Relaxed structures from a DFT study of interstitial H in amorphous In-Sn oxide (In:Sn = 5:1)

They can include metastable forms and reference structures, such as a clean host or a free molecule. Learned potentials proposed many of the starting structures, and made any amorphous part.

A periodic cell (HIn50O95Sn10, charge +1), relaxed in r2SCAN:
156
Lattice="12.685 0 0 0 12.685 0 0 0 12.685" pbc="T T T"
O 10.009 2.519 0.287
Sn 9.846 9.766 0.326
O 1.896 2.663 0.5
In 7.5 12.002 0.452
In 8.145 3.377 0.743
O 6.84 6.735 0.755
In 3.162 7.877 0.878
O 2.261 12.585 0.919
O 3.982 5.272 1.038
O 5.561 12.133 1.033
In 9.05 6.435 1.085
O 1.182 9.151 1.054
In 10.229 0.69 1.24
O 12.333 4.574 1.187
In 1.761 4.788 1.225
O 3.678 10.011 1.152
O 8.015 1.202 1.269
O 4.553 2.152 1.372
O 6.481 9.368 1.489
O 9.37 11.346 1.499
O 12.308 0.844 1.583
O 11.214 9.412 1.724
O 6.621 3.647 2.208
O 9.191 4.585 2.211
In 12.67 7.873 2.27
In 2.002 10.79 2.255
In 2.909 1.474 2.451
O 10.908 6.72 2.491
In 4.606 4.144 2.636
O 8.507 7.776 2.648
In 5.281 10.698 2.615
In 6.462 1.404 2.695
O 1.772 6.766 2.651
O 4.377 7.848 2.697
Sn 6.465 7.78 2.726
O 2.431 3.653 2.936
In 11.217 4.651 2.95
In 10.737 10.851 3.194
O 3.604 11.782 3.257
O 10.418 0.251 3.395
O 6.714 12.118 3.423
O 0.139 11.188 3.494
In 12.502 0.894 3.759
O 6.525 6.099 3.829
O 4.792 2.168 3.851
In 7.857 4.388 3.862
O 8.083 2.268 4.045
O 11.102 2.822 3.997
O 1.822 0.885 4.077
Sn 9.893 7.684 4.091
O 2.054 9.274 4.084
Sn 3.043 7.436 4.177
O 6.348 9.326 4.199
O 3.946 5.451 4.296
O 12.001 8.312 4.268
O 9.443 9.738 4.321
O 12.557 5.149 4.609
O 9.29 5.72 4.74
In 7.768 10.986 4.724
In 2.055 4.543 4.806
Sn 9.683 1.463 4.909
Sn 0.382 9.913 5.162
In 3.039 11.97 5.19
Sn 5.057 2.444 5.75
O 6.474 3.965 5.714
In 5.593 5.955 5.714
O 11.645 1.105 5.77
O 1.965 6.495 5.82
O 4.304 7.785 5.774
O 8.872 12.544 5.796
O 1.061 3.044 5.855
In 11.734 3.55 5.956
O 4.819 11.031 5.996
In 12.465 6.767 6.08
O 10.118 7.78 6.131
O 11.375 10.766 6.07
O 1.346 11.387 6.146
In 5.859 9.178 6.332
O 3.621 0.959 6.446
O 3.608 3.605 6.441
O 9.566 2.787 6.532
O 6.368 1.252 6.617
O 0.443 8.644 6.687
O 7.78 10.256 6.726
In 9.033 6.082 6.825
O 7.152 7.228 6.785
O 11.071 5.352 6.927
In 9.85 9.665 7.022
Sn 2.22 2.238 7.198
In 12.368 12.317 7.158
In 7.432 2.984 7.467
In 5.02 12.376 7.53
In 3.167 7.149 7.616
O 4.961 5.855 7.715
In 8.445 12.4 7.795
O 1.091 0.911 8.223
O 12.192 3.315 8.244
O 8.04 4.82 8.178
O 5.165 8.69 8.324
In 10.413 2.259 8.418
O 10.835 0.252 8.525
O 0.357 6.709 8.482
O 10.923 8.81 8.641
O 2.352 8.74 8.674
Sn 0.294 8.834 8.684
O 5.67 2.805 8.785
In 6.457 7.089 8.822
O 3.573 11.635 8.78
O 6.584 12.178 8.803
O 8.382 1.598 8.857
O 2.495 3.226 8.889
In 4.287 4.353 9.007
In 11.557 5.302 8.986
O 0.153 10.918 8.962
O 9.213 10.883 9.068
O 3.079 6.039 9.469
O 9.803 6.271 9.563
In 3.92 9.742 9.648
In 1.823 12.167 9.752
In 0.763 2.749 9.922
O 7.609 8.462 10.104
In 7.367 10.719 10.135
In 6.301 1.368 10.183
O 10.077 3.39 10.164
In 11.046 11.636 10.208
In 8.374 4.779 10.33
In 9.781 8.212 10.292
O 6.43 5.702 10.423
In 1.406 6.479 10.554
O 0.064 4.776 10.692
O 0.404 8.316 10.661
O 2.012 1.245 10.935
In 9.162 1.615 11.131
O 5.471 10.273 11.057
O 2.571 10.595 11.127
O 7.599 0.061 11.162
O 4.661 0.636 11.208
O 4.132 4.038 11.224
O 12.211 2.127 11.448
O 7.457 2.966 11.38
H 3.305 4.525 11.376
O 11.004 9.877 11.385
O 0.213 11.964 11.493
O 10.197 12.669 11.834
In 0.615 9.94 11.89
O 4.573 7.698 11.961
In 11.295 3.96 12.134
O 8.058 10.201 12.123
In 3.673 2.135 12.154
O 9.292 5.003 12.248
In 5.324 5.756 12.216
In 6.466 8.649 12.194
In 4.113 11.522 12.337
O 9.55 7.897 12.391
Sn 0.746 0.967 12.597
O 1.846 6.456 12.58

A periodic cell (HIn50O95Sn10, charge +1), relaxed in HSE06:
156
Lattice="12.685 0 0 0 12.685 0 0 0 12.685" pbc="T T T"
O 10.008 2.517 0.29
Sn 9.84 9.777 0.304
In 7.501 12.035 0.434
O 1.905 2.636 0.526
In 8.158 3.376 0.753
O 6.848 6.728 0.771
In 3.169 7.876 0.877
O 2.254 12.567 0.922
O 4.008 5.229 1.029
O 5.569 12.074 1.002
In 9.05 6.439 1.09
O 1.163 9.156 1.052
O 3.666 9.992 1.129
In 10.245 0.692 1.216
O 12.345 4.571 1.187
In 1.77 4.8 1.236
O 8.014 1.205 1.287
O 4.54 2.15 1.379
O 6.468 9.337 1.506
O 9.385 11.364 1.457
O 12.313 0.826 1.569
O 11.195 9.407 1.704
O 6.64 3.639 2.224
O 9.2 4.591 2.216
In 12.665 7.893 2.292
In 2.009 10.77 2.252
In 2.872 1.507 2.403
O 10.911 6.727 2.504
In 4.614 4.117 2.632
O 1.761 6.768 2.645
In 5.291 10.693 2.599
O 8.49 7.736 2.674
O 4.368 7.822 2.7
Sn 6.456 7.761 2.739
In 6.536 1.421 2.777
O 2.431 3.667 2.937
In 11.226 4.654 2.942
In 10.74 10.863 3.146
O 3.598 11.682 3.284
O 10.42 0.258 3.372
O 6.714 12.111 3.43
O 0.126 11.158 3.493
In 12.509 0.87 3.743
O 4.832 2.179 3.86
In 7.867 4.407 3.863
O 6.517 6.096 3.855
O 1.83 0.866 4.022
O 11.124 2.829 4.003
O 8.12 2.292 4.077
Sn 9.883 7.695 4.094
O 2.006 9.223 4.085
Sn 3.038 7.421 4.176
O 6.346 9.317 4.203
O 3.94 5.439 4.3
O 11.979 8.297 4.288
O 9.451 9.754 4.253
O 12.565 5.148 4.601
O 9.29 5.725 4.745
In 7.787 10.967 4.705
In 2.053 4.536 4.807
Sn 9.722 1.46 4.91
Sn 0.361 9.904 5.169
In 3.033 11.968 5.188
O 11.666 1.056 5.728
O 6.464 3.964 5.745
In 5.58 5.951 5.732
Sn 5.046 2.457 5.754
O 1.967 6.485 5.821
O 4.294 7.773 5.774
O 8.855 12.565 5.78
O 1.053 3.055 5.867
In 11.728 3.575 5.953
O 4.791 11.028 6.025
In 12.486 6.769 6.051
O 10.028 7.817 6.123
O 11.37 10.743 6.107
O 1.331 11.385 6.116
In 5.842 9.183 6.321
O 3.604 0.964 6.429
O 9.635 2.782 6.522
O 3.598 3.592 6.451
O 6.333 1.274 6.645
O 0.416 8.634 6.693
O 7.776 10.258 6.697
In 9.024 6.086 6.808
O 7.132 7.198 6.815
O 11.092 5.401 6.915
In 9.841 9.673 7.066
Sn 2.207 2.23 7.193
In 12.365 12.309 7.154
In 7.415 2.997 7.489
In 5.002 12.387 7.527
In 3.156 7.142 7.62
O 4.943 5.855 7.733
In 8.389 12.407 7.761
O 1.094 0.902 8.204
O 8.118 4.791 8.179
O 12.175 3.333 8.253
O 5.171 8.705 8.316
In 10.409 2.256 8.419
O 10.89 0.275 8.549
O 0.362 6.726 8.516
O 2.355 8.748 8.649
Sn 0.293 8.833 8.69
O 10.918 8.809 8.666
O 8.38 1.592 8.816
O 5.678 2.834 8.822
In 6.441 7.11 8.838
O 3.56 11.668 8.781
O 6.562 12.177 8.802
O 2.48 3.206 8.882
In 4.252 4.346 9.003
In 11.569 5.32 8.972
O 0.16 10.91 8.966
O 9.198 10.922 9.028
O 3.043 6.025 9.456
O 9.838 6.253 9.618
In 3.912 9.774 9.605
In 1.811 12.18 9.749
In 0.751 2.76 9.921
O 7.625 8.484 10.092
In 7.371 10.725 10.13
In 6.294 1.377 10.192
O 10.067 3.354 10.176
In 11.045 11.64 10.197
In 8.396 4.779 10.341
In 9.775 8.194 10.303
O 6.477 5.737 10.442
In 1.395 6.479 10.562
O 0.052 4.78 10.689
O 0.439 8.338 10.665
O 2.006 1.25 10.934
O 5.465 10.261 11.027
O 7.599 0.075 11.148
In 9.157 1.625 11.128
O 2.578 10.613 11.107
O 4.667 0.655 11.229
O 4.133 4.046 11.219
O 7.469 2.967 11.394
H 3.33 4.556 11.396
O 10.984 9.883 11.369
O 12.242 2.148 11.472
O 0.214 11.959 11.495
O 10.201 0.005 11.806
In 0.638 9.953 11.886
O 4.597 7.685 11.988
In 11.299 3.957 12.141
O 8.039 10.216 12.129
In 3.677 2.151 12.159
In 5.351 5.76 12.228
In 6.456 8.668 12.207
O 9.306 4.999 12.264
In 4.117 11.508 12.32
O 9.525 7.911 12.4
Sn 0.757 0.956 12.592
O 1.89 6.438 12.57

A periodic cell (HIn50O95Sn10, charge -1), relaxed in r2SCAN:
156
Lattice="12.685 0 0 0 12.685 0 0 0 12.685" pbc="T T T"
O 1.688 6.526 0.021
O 9.97 2.523 0.273
Sn 9.798 9.804 0.307
In 7.465 12.056 0.439
O 1.897 2.663 0.488
In 8.1 3.391 0.75
O 6.787 6.673 0.781
In 3.19 7.825 0.941
O 2.279 12.565 0.923
O 1.22 9.192 1.046
O 5.537 12.113 1.033
O 3.909 5.339 1.101
In 9.033 6.441 1.065
In 10.233 0.718 1.21
In 1.756 4.742 1.228
O 3.7 9.987 1.178
O 7.988 1.234 1.288
O 12.333 4.487 1.259
O 4.564 2.204 1.366
O 6.493 9.325 1.47
O 9.347 11.394 1.475
O 12.319 0.825 1.573
O 11.27 9.507 1.611
In 0.033 7.868 2.143
O 9.168 4.58 2.188
O 10.96 6.808 2.236
O 6.629 3.657 2.312
In 2.028 10.787 2.268
In 3.01 1.389 2.468
In 4.592 4.11 2.622
O 8.526 7.789 2.624
In 5.305 10.668 2.6
O 1.806 6.817 2.696
Sn 6.487 7.747 2.728
In 6.546 1.426 2.816
O 4.411 7.853 2.755
O 2.445 3.604 2.95
In 11.188 4.783 3.005
In 10.819 10.939 3.09
O 3.64 11.784 3.264
O 10.444 0.307 3.353
O 6.751 12.094 3.399
O 0.186 11.166 3.497
In 12.528 1.038 3.742
O 4.78 2.02 3.874
In 7.96 4.434 3.905
O 6.644 6.138 3.937
O 11.123 2.861 4.005
Sn 9.998 7.792 3.992
O 1.834 0.84 4.054
O 8.123 2.278 4.102
Sn 3.06 7.432 4.221
O 12.045 8.291 4.201
O 2.107 9.303 4.16
O 6.377 9.325 4.186
O 9.519 9.813 4.17
O 3.973 5.438 4.284
O 9.813 5.823 4.465
O 12.648 5.148 4.617
In 7.822 10.948 4.672
In 2.086 4.487 4.823
Sn 9.731 1.449 4.922
Sn 0.365 9.9 5.16
In 3.01 11.901 5.188
O 11.656 1.04 5.732
H 8.22 4.648 5.738
In 5.57 5.872 5.747
Sn 4.965 2.305 5.795
O 0.977 2.968 5.812
O 6.245 3.83 5.795
O 4.326 7.742 5.801
O 8.899 12.519 5.764
O 2.012 6.467 5.863
In 11.702 3.605 5.967
O 4.757 10.962 6.019
In 12.526 6.732 6.059
O 9.913 7.883 6.065
O 11.362 10.733 6.094
O 1.328 11.354 6.177
O 3.48 3.525 6.336
In 5.87 9.138 6.322
O 3.544 0.89 6.501
O 9.645 2.763 6.543
O 6.34 1.129 6.632
In 9.005 6.057 6.612
O 0.387 8.617 6.678
O 7.734 10.286 6.693
O 7.096 7.215 6.763
O 11.059 5.425 6.93
In 9.813 9.698 7.09
Sn 2.138 2.232 7.201
In 12.352 12.296 7.159
In 7.382 3.063 7.465
In 4.959 12.303 7.555
In 3.203 7.129 7.667
In 8.259 12.443 7.707
O 4.939 5.772 7.765
O 1.068 0.892 8.24
O 8.058 4.877 8.23
O 12.188 3.35 8.253
O 5.138 8.634 8.337
In 10.409 2.255 8.433
O 0.393 6.692 8.498
O 10.925 0.292 8.579
O 2.34 8.757 8.641
O 10.917 8.783 8.646
O 5.617 2.772 8.723
Sn 0.291 8.8 8.691
O 8.348 1.617 8.795
In 6.484 7.047 8.799
O 3.54 11.585 8.826
O 6.512 12.154 8.845
O 2.447 3.267 8.864
In 11.568 5.324 8.994
O 0.143 10.884 8.981
O 9.186 10.959 8.979
In 4.258 4.343 9.18
O 3.096 6.098 9.55
O 9.887 6.25 9.724
In 3.905 9.691 9.684
In 1.797 12.153 9.77
In 0.756 2.771 9.954
O 7.631 8.51 10.047
In 7.363 10.723 10.13
In 6.238 1.421 10.201
O 10.073 3.366 10.177
In 11.034 11.645 10.196
In 9.774 8.209 10.3
In 8.39 4.8 10.352
O 6.519 5.832 10.493
In 1.425 6.452 10.647
O 0.059 4.776 10.727
O 0.405 8.301 10.676
O 2.006 1.248 10.924
O 7.569 0.107 11.146
In 9.138 1.627 11.113
O 5.46 10.237 11.066
O 2.552 10.577 11.149
O 4.631 0.648 11.246
O 4.387 3.969 11.233
O 7.457 2.982 11.38
O 10.956 9.876 11.354
O 12.211 2.131 11.482
O 0.2 11.964 11.508
O 10.169 12.671 11.816
In 0.591 9.939 11.894
O 4.537 7.672 11.977
In 3.695 2.257 12.126
O 8.013 10.252 12.115
In 11.293 3.961 12.178
In 5.203 5.677 12.163
In 6.467 8.585 12.18
O 9.307 4.997 12.266
In 4.097 11.521 12.337
O 9.404 7.952 12.383
Sn 0.779 0.974 12.604

A periodic cell (HIn50O95Sn10, charge -1), relaxed in HSE06:
156
Lattice="12.685 0 0 0 12.685 0 0 0 12.685" pbc="T T T"
O 1.729 6.511 0.011
O 9.968 2.521 0.279
Sn 9.798 9.815 0.281
In 7.466 12.075 0.434
O 1.901 2.642 0.514
In 8.108 3.382 0.764
O 6.795 6.675 0.785
O 2.279 12.553 0.92
In 3.193 7.816 0.954
O 1.193 9.207 1.046
O 5.546 12.058 1.015
O 3.929 5.32 1.107
In 9.033 6.45 1.055
In 10.248 0.714 1.185
In 1.769 4.748 1.23
O 3.686 9.969 1.172
O 7.986 1.232 1.306
O 12.345 4.5 1.251
O 4.542 2.226 1.358
O 9.36 11.408 1.43
O 6.486 9.304 1.497
O 12.324 0.802 1.551
O 11.241 9.501 1.602
O 9.176 4.59 2.18
O 10.965 6.816 2.242
In 0.025 7.893 2.165
O 6.649 3.643 2.335
In 2.032 10.777 2.27
In 2.993 1.419 2.43
In 4.606 4.098 2.619
O 8.512 7.742 2.648
In 5.311 10.664 2.6
O 1.805 6.84 2.688
Sn 6.481 7.731 2.744
O 4.412 7.833 2.764
In 6.632 1.432 2.901
O 2.452 3.62 2.952
In 11.198 4.783 2.988
In 10.821 10.944 3.06
O 10.442 0.306 3.323
O 3.636 11.715 3.287
O 6.76 12.084 3.413
O 0.181 11.107 3.487
In 12.536 1.046 3.709
O 4.814 2.017 3.862
In 7.988 4.46 3.899
O 1.838 0.824 3.994
O 11.173 2.852 3.985
O 6.633 6.129 3.954
Sn 9.986 7.78 3.992
O 8.18 2.304 4.129
O 9.527 9.812 4.124
Sn 3.063 7.419 4.224
O 12.029 8.267 4.226
O 2.085 9.261 4.18
O 6.379 9.316 4.197
O 3.972 5.429 4.293
O 9.835 5.808 4.463
O 12.662 5.15 4.597
In 7.843 10.93 4.668
In 2.088 4.479 4.824
Sn 9.782 1.44 4.922
Sn 0.357 9.886 5.166
In 3.009 11.89 5.194
O 11.684 0.955 5.667
H 8.184 4.646 5.738
Sn 4.931 2.313 5.774
O 0.961 2.979 5.83
In 5.565 5.869 5.767
O 4.324 7.731 5.809
O 8.874 12.549 5.758
In 11.704 3.649 5.948
O 6.211 3.826 5.851
O 2.012 6.459 5.863
In 12.543 6.743 6.007
O 9.824 7.884 6.043
O 11.359 10.699 6.119
O 4.744 10.96 6.052
O 1.318 11.347 6.151
O 3.451 3.509 6.326
In 5.863 9.139 6.319
O 3.518 0.894 6.48
O 9.776 2.775 6.502
In 9.001 6.034 6.612
O 6.279 1.159 6.652
O 0.368 8.605 6.686
O 7.747 10.276 6.675
O 7.081 7.182 6.803
O 11.092 5.478 6.92
In 9.812 9.672 7.101
In 12.345 12.281 7.147
Sn 2.119 2.225 7.201
In 7.298 3.058 7.523
In 4.959 12.327 7.551
In 3.187 7.126 7.672
In 8.268 12.43 7.705
O 4.916 5.773 7.785
O 1.06 0.882 8.219
O 8.132 4.807 8.228
O 12.176 3.375 8.279
O 5.143 8.659 8.334
In 10.405 2.268 8.422
O 10.937 0.305 8.57
O 0.405 6.715 8.554
O 2.343 8.772 8.619
O 8.352 1.618 8.736
Sn 0.292 8.804 8.696
O 10.913 8.773 8.655
O 5.596 2.774 8.799
In 6.454 7.075 8.822
O 3.537 11.636 8.825
O 6.519 12.145 8.834
O 2.436 3.253 8.858
In 11.58 5.352 8.984
O 0.144 10.884 8.978
O 9.18 10.964 8.972
In 4.225 4.352 9.197
O 3.065 6.101 9.544
In 3.896 9.738 9.64
O 9.9 6.242 9.74
In 1.786 12.177 9.762
In 0.742 2.802 9.96
O 7.635 8.519 10.046
In 7.36 10.719 10.129
In 6.224 1.413 10.24
O 10.059 3.331 10.186
In 11.033 11.652 10.178
In 9.762 8.2 10.299
In 8.405 4.796 10.354
O 6.533 5.83 10.482
O 0.043 4.792 10.733
In 1.41 6.467 10.653
O 0.435 8.339 10.681
O 1.996 1.267 10.916
O 5.447 10.231 11.046
O 7.572 0.116 11.143
In 9.134 1.638 11.114
O 2.561 10.605 11.128
O 4.365 3.996 11.244
O 4.624 0.66 11.282
O 10.937 9.891 11.333
O 7.46 2.979 11.4
O 12.238 2.158 11.505
O 0.206 11.97 11.499
O 10.18 0.011 11.783
In 0.62 9.963 11.89
O 4.555 7.662 12.011
In 3.689 2.279 12.128
O 7.993 10.257 12.122
In 11.291 3.962 12.185
In 5.219 5.684 12.169
In 6.441 8.614 12.207
O 9.314 4.994 12.27
In 4.091 11.511 12.338
O 9.41 7.963 12.383
Sn 0.79 0.971 12.595

A periodic cell (HIn50O95Sn10, charge -1), relaxed in r2SCAN:
156
Lattice="12.685 0 0 0 12.685 0 0 0 12.685" pbc="T T T"
O 1.674 6.541 0.019
O 9.991 2.516 0.315
Sn 9.823 9.69 0.333
O 1.86 2.675 0.53
In 7.504 11.952 0.469
In 8.107 3.353 0.723
O 6.729 6.694 0.662
In 3.122 7.876 0.928
O 2.244 12.594 0.924
In 8.929 6.423 0.97
O 3.876 5.339 1.081
O 1.189 9.175 1.102
O 5.57 12.173 1.063
In 10.212 0.669 1.246
O 12.254 4.643 1.223
In 1.712 4.79 1.235
O 3.669 10.045 1.172
O 8.001 1.178 1.257
O 4.523 2.177 1.366
O 6.369 9.371 1.441
O 9.386 11.306 1.494
O 12.293 0.839 1.581
O 11.271 9.421 1.659
O 6.591 3.614 2.201
O 9.11 4.635 2.166
O 8.462 7.929 2.34
In 12.623 7.852 2.281
In 2.016 10.817 2.277
In 2.899 1.487 2.447
In 4.582 4.174 2.622
In 5.265 10.717 2.634
In 6.407 1.371 2.65
O 1.763 6.829 2.724
O 10.803 6.79 2.67
Sn 6.434 7.788 2.681
O 4.366 7.859 2.712
O 2.412 3.669 2.944
In 11.104 4.696 2.989
In 10.826 10.804 3.177
O 3.623 11.881 3.243
O 10.424 0.209 3.396
O 6.741 12.11 3.417
O 0.203 11.229 3.506
In 12.504 0.899 3.751
O 4.779 2.168 3.842
O 6.516 6.089 3.777
In 7.814 4.319 3.865
O 8.082 2.215 4.025
O 11.087 2.808 3.975
O 1.82 0.932 4.094
Sn 9.502 7.625 4.095
Sn 3.061 7.473 4.219
O 2.238 9.396 4.178
O 6.303 9.372 4.161
O 3.946 5.476 4.305
O 12.194 8.426 4.253
O 9.501 9.771 4.315
O 12.548 5.144 4.556
In 7.813 10.99 4.71
In 2.041 4.555 4.803
O 9.322 5.475 4.781
Sn 9.692 1.437 4.901
H 7.972 7.77 4.874
Sn 0.491 9.935 5.191
In 3.064 12.01 5.185
Sn 5.026 2.456 5.742
O 6.452 3.958 5.709
In 5.598 5.955 5.734
O 11.662 1.089 5.756
O 1.929 6.504 5.81
O 4.325 7.776 5.825
O 8.88 12.536 5.824
O 1.026 3.076 5.881
In 11.708 3.567 5.935
In 12.374 6.857 5.869
O 4.841 11.079 5.991
O 10.274 7.677 6.061
O 11.444 10.777 6.063
O 1.398 11.427 6.188
In 5.849 9.217 6.314
O 3.556 3.621 6.357
O 3.611 0.986 6.476
O 6.357 1.236 6.544
O 9.603 2.751 6.524
O 0.468 8.63 6.71
O 7.863 10.193 6.697
In 9.085 6.012 6.847
O 11.16 5.365 6.93
O 7.19 7.113 6.866
In 9.938 9.582 6.88
Sn 2.212 2.289 7.217
In 12.391 12.333 7.171
In 7.431 2.893 7.445
In 5.041 12.414 7.541
O 4.886 5.844 7.731
In 3.015 7.011 7.652
In 8.526 12.329 7.838
O 1.1 0.94 8.238
O 8.14 4.668 8.156
O 12.198 3.325 8.289
In 10.421 2.269 8.436
O 5.33 8.869 8.351
O 10.832 0.238 8.524
O 0.5 6.714 8.592
O 2.419 8.767 8.607
O 10.961 8.808 8.596
O 5.648 2.734 8.725
Sn 0.349 8.836 8.699
In 6.406 7.134 8.828
O 3.592 11.677 8.795
O 6.62 12.155 8.782
O 8.409 1.553 8.857
O 2.502 3.308 8.886
In 11.632 5.352 8.974
O 0.178 10.93 8.967
In 4.359 4.369 9.19
O 9.221 10.843 9.164
O 9.809 6.281 9.474
O 3.14 6.095 9.589
In 3.924 9.768 9.638
In 1.834 12.196 9.766
In 0.785 2.803 9.956
O 7.598 8.451 10.142
In 6.259 1.384 10.229
O 10.072 3.362 10.195
In 9.77 8.241 10.226
In 7.338 10.699 10.152
In 11.051 11.623 10.223
In 8.365 4.766 10.279
O 6.423 5.713 10.356
O 0.048 4.8 10.733
In 1.446 6.477 10.656
O 0.488 8.368 10.675
O 2.006 1.285 10.941
In 9.144 1.595 11.127
O 5.447 10.279 11.085
O 2.571 10.628 11.131
O 7.56 0.036 11.18
O 4.619 0.657 11.248
O 4.388 3.952 11.241
O 7.459 2.935 11.358
O 11.007 9.876 11.398
O 12.212 2.147 11.466
O 0.212 11.982 11.501
O 10.191 12.674 11.835
O 4.465 7.69 11.947
In 0.615 9.964 11.939
In 3.664 2.264 12.126
In 11.267 3.959 12.149
In 5.144 5.696 12.122
O 9.25 4.975 12.199
In 6.384 8.605 12.171
O 8.039 10.144 12.151
O 9.657 7.828 12.317
In 4.098 11.567 12.363
Sn 0.745 0.985 12.604

A periodic cell (HIn50O95Sn10, charge -1), relaxed in HSE06:
156
Lattice="12.685 0 0 0 12.685 0 0 0 12.685" pbc="T T T"
O 1.717 6.527 0.005
O 9.987 2.511 0.317
Sn 9.82 9.712 0.304
O 1.873 2.659 0.544
In 7.505 11.988 0.46
O 6.725 6.684 0.649
In 8.117 3.348 0.738
In 3.122 7.882 0.923
O 2.24 12.582 0.927
In 8.9 6.424 0.953
O 5.573 12.116 1.032
O 3.891 5.289 1.075
O 1.165 9.189 1.097
In 10.229 0.668 1.223
O 12.265 4.639 1.226
In 1.721 4.8 1.245
O 3.654 10.03 1.154
O 8.001 1.183 1.282
O 4.516 2.18 1.378
O 6.352 9.333 1.453
O 9.401 11.324 1.458
O 12.299 0.826 1.567
O 11.234 9.406 1.65
O 6.606 3.607 2.223
O 9.115 4.645 2.165
In 12.615 7.877 2.3
In 2.023 10.802 2.28
In 2.884 1.5 2.413
O 8.434 7.869 2.364
In 4.58 4.145 2.621
In 5.275 10.714 2.616
In 6.489 1.391 2.748
O 1.752 6.837 2.713
O 10.815 6.795 2.707
O 4.355 7.827 2.708
Sn 6.418 7.772 2.696
O 2.407 3.677 2.951
In 11.112 4.7 2.982
In 10.826 10.805 3.148
O 3.622 11.821 3.257
O 10.425 0.208 3.374
O 6.75 12.098 3.42
O 0.197 11.206 3.498
In 12.512 0.87 3.73
O 6.514 6.091 3.803
O 4.812 2.171 3.856
In 7.82 4.334 3.866
O 1.827 0.922 4.049
O 11.101 2.814 3.976
O 8.115 2.232 4.057
Sn 9.491 7.617 4.097
Sn 3.055 7.455 4.214
O 2.222 9.36 4.18
O 6.293 9.373 4.161
O 3.943 5.463 4.31
O 12.204 8.428 4.265
O 9.508 9.768 4.276
O 12.549 5.148 4.56
In 7.831 10.971 4.699
In 2.037 4.553 4.809
O 9.315 5.471 4.785
Sn 9.73 1.426 4.903
H 7.979 7.781 4.898
Sn 0.492 9.926 5.194
In 3.06 12.03 5.179
O 11.683 1.037 5.71
Sn 5.01 2.48 5.749
O 6.444 3.959 5.734
In 5.598 5.957 5.747
O 1.934 6.504 5.812
O 4.332 7.768 5.809
O 8.865 12.548 5.817
O 1.016 3.086 5.896
In 11.704 3.584 5.923
In 12.371 6.863 5.857
O 4.819 11.1 6.012
O 10.272 7.669 6.054
O 11.447 10.754 6.081
O 1.392 11.429 6.156
In 5.812 9.248 6.295
O 3.537 3.617 6.368
O 3.597 1.001 6.468
O 9.672 2.736 6.512
O 6.324 1.267 6.565
O 0.454 8.626 6.719
O 7.875 10.172 6.669
In 9.091 5.99 6.834
O 11.174 5.375 6.933
O 7.209 7.05 6.898
In 9.943 9.563 6.873
Sn 2.195 2.285 7.219
In 12.388 12.322 7.161
In 7.411 2.895 7.469
In 5.035 12.439 7.544
In 3.024 7.023 7.647
O 4.874 5.849 7.742
In 8.514 12.335 7.827
O 1.102 0.924 8.214
O 8.234 4.612 8.164
O 12.195 3.331 8.315
O 5.314 8.858 8.32
In 10.421 2.274 8.437
O 10.86 0.253 8.524
O 0.461 6.738 8.63
O 2.414 8.764 8.603
O 10.942 8.829 8.609
Sn 0.337 8.839 8.703
O 8.415 1.55 8.831
O 5.656 2.757 8.759
In 6.408 7.15 8.831
O 3.587 11.705 8.79
O 6.614 12.15 8.769
O 2.497 3.276 8.891
In 11.627 5.355 8.976
O 0.183 10.928 8.969
In 4.326 4.372 9.187
O 9.204 10.889 9.169
O 9.825 6.276 9.514
O 3.087 6.073 9.558
In 3.92 9.797 9.595
In 1.826 12.212 9.757
In 0.779 2.821 9.969
O 7.598 8.478 10.134
O 10.069 3.336 10.209
In 9.754 8.235 10.227
In 7.337 10.72 10.161
In 11.046 11.628 10.209
In 6.246 1.411 10.257
In 8.381 4.767 10.287
O 6.456 5.737 10.356
O 0.038 4.806 10.738
In 1.427 6.488 10.656
O 0.51 8.397 10.678
O 2 1.289 10.938
In 9.138 1.606 11.121
O 5.436 10.265 11.055
O 2.58 10.652 11.109
O 7.549 0.062 11.177
O 4.398 3.96 11.232
O 4.619 0.678 11.271
O 7.466 2.94 11.378
O 10.992 9.884 11.381
O 12.241 2.168 11.495
O 0.21 11.983 11.502
O 10.191 0.009 11.807
In 0.641 9.984 11.929
O 4.478 7.674 11.965
In 3.672 2.285 12.139
In 5.154 5.694 12.124
In 11.27 3.955 12.162
O 9.263 4.971 12.206
In 6.373 8.615 12.177
O 8.016 10.167 12.163
O 9.613 7.853 12.318
In 4.101 11.555 12.348
Sn 0.76 0.978 12.601
